UppASD run on RbPdF3 in Pm-3m, kelvin: 300 finished: frequency of the fastest magnons at 300 K = 66.4 THz, frequency of the fastest magnons at 0 K = 69.8 THz, Néel temperature by the dynamics' Monte Carlo = 1618 K
DFT (PBEsol) run on β-Sn in I41/amd, mu star: 0.09 finished: superconducting temperature by Allen and Dynes's formula with spin-orbit coupling = 4.5 K, logarithmic mean energy of the phonons that couple, with spin-orbit coupling = 7.8 meV
G0W0@r2SCAN run on BeTe (beryllium telluride) in F-43m, start: r²SCAN finished: least direct gap by G0W0 from r2SCAN = 5.07 eV, excess of the least direct gap over the band gap by G0W0 from r2SCAN = 1.81 eV [experimental value: smallest direct gap 4.1 eV (298 K)]
r2SCAN meta-GGA run on rhombohedral perovskite caesium germanium chloride finished: cost of alternating chains (X) in r2SCAN = 0.28 eV/Å², cost of alternating along a chain (X) in r2SCAN = 7.1 eV/Å², least force constant against tilts in r2SCAN = 0.34 eV/Å² for each anion that moves